Simulation summary

the manganese-containing Σ = 13 (431)[-111] symmetrical tilt boundary in body-centred cubic Mo (substituting for Mo, 0.99 solute atoms per nm²) was studied in LDA + Landauer transport (remark: the same calculation in r2SCAN missed its lab check on pure metals' clean boundaries; what a magnetic solute adds depends strongly on the functional; the functionals differ on the solute's moment; may not be converged; its magnetic state is unsure), where its specific resistance of one spin channel alone (spin up) equals 1.52 fΩ m² and its specific resistance of one spin channel alone (spin down) equals 1.52 fΩ m².